formula	symmetry	system	theory	result
trigonal AlBaLiF6	P312	-	PBEsol	energy of formation -3.6 eV per atom
TiZrSe2Te2	-	neutral selenium monovacancy in a sheet, 36-atom cell	HSE06	work function 4.8 eV
tetragonal Mo2TlNdO8	P4/nnc	-	HSE06	computed gap between filled and empty levels 4.575 eV; largest spin moment on one atom 2.821 μB
Ba4AsBr5	Immm	-	LDA	mean electron mass 0.40 electron masses